crystal; symmetry; method; result
C15H15NSe2; P-1; r²SCAN+rVV10; "shortest C–H bond length 1.08 Å; shortest C–N bond length 1.33 Å; NN C–C separation 1.39 Å; shortest C–Se bond length 1.96 Å"
CaMn3Al9; C2/m; r²SCAN; "shortest Mn–Al bond length 2.55 Å; shortest Ca–Al bond length 3.13 Å"
Ag4AuZn; Amm2; r²SCAN; "shortest Ag–Zn bond length 2.81 Å; NN Ag–Ag separation 2.83 Å; NN Au–Au separation 2.89 Å"
LaTa2N4; Cmcm; r²SCAN; "shortest Ta–N bond length 2.04 Å; shortest La–N bond length 2.53 Å"
TaNbMoMn; F-43m, cubic; r²SCAN; "shortest Nb–Mn bond length 2.73 Å; shortest Nb–Mo bond length 2.73 Å; shortest Ta–Mo bond length 2.73 Å"
CrPd2Au; P4/mmm, tetragonal; r²SCAN; "shortest Cr–Pd bond length 2.78 Å; shortest Pd–Au bond length 2.78 Å"
TaNbO5; Pnma, orthorhombic; r²SCAN; "shortest Ta–O bond length 1.83 Å; shortest Nb–O bond length 1.91 Å"
TlGaSiO4; P31c; r²SCAN; "shortest Si–O bond length 1.62 Å; shortest Ga–O bond length 1.82 Å; shortest Tl–O bond length 2.95 Å"
ScPd3Pt; C2/m, monoclinic; r²SCAN; "shortest Sc–Pd bond length 2.71 Å; shortest Sc–Pt bond length 2.72 Å; shortest Pd–Pt bond length 2.76 Å"
ScPt5; Cmmm, orthorhombic; r²SCAN; "shortest Sc–Pt bond length 2.76 Å; NN Pt–Pt separation 2.77 Å"
Sc5TiNi6; Immm, orthorhombic; r²SCAN; "shortest Ti–Ni bond length 2.53 Å; shortest Sc–Ni bond length 2.65 Å"
SrYPd10; Pmmm, orthorhombic; r²SCAN; "NN Pd–Pd separation 2.63 Å; shortest Y–Pd bond length 2.96 Å; shortest Sr–Pd bond length 3.13 Å"
K3NdAs2S8; C2/c, monoclinic; r²SCAN+rVV10; "shortest As–S bond length 2.13 Å; shortest Nd–S bond length 2.86 Å; shortest K–S bond length 3.12 Å"
C18H20N4O6; P-1, triclinic; r²SCAN+rVV10; "shortest H–N bond length 1.03 Å; shortest H–O bond length 1.06 Å; shortest C–H bond length 1.08 Å; shortest C–O bond length 1.22 Å; shortest C–N bond length 1.34 Å"
C3H9HgI3S; P21/c, monoclinic; r²SCAN+rVV10; "shortest C–H bond length 1.09 Å; shortest C–S bond length 1.79 Å; shortest Hg–I bond length 2.73 Å"
LiSrSeBr; R-3m, rhombohedral; r²SCAN+rVV10; "shortest Li–Se bond length 2.56 Å; shortest Sr–Br bond length 3.02 Å"